r2SCAN + harmonic transition-state theory run on V_O defect in the interface region of a-ZrO2 on a-Al2O3, 5.4 Å into the amorphous ZrO2 from interface 1, total charge +2, reaction: H in the O vacancy + H on a nearby anion → the vacancy + H2 (remark: one path at one site in one model; only H's modes are counted; no tunnelling; not checked against measurements) finished: H/D KIE for the forward step at 125 °C = 3.5, H/D KIE for the forward step at 400 °C = 2.2, H/D KIE for the reverse step at 125 °C = 2.7, H/D KIE for the reverse step at 400 °C = 2.2